DFT results

Compound; Case; Functional; dNN(Cl–Al) at q = +1 [Å]; dNN(Cl–Al) at q = -1 [Å]
luzonite Ga₀.₇₅Al₀.₂₅As; Cl at an interstitial site (Clᵢ), an ordered alloy; r2SCAN; 2.20; 2.27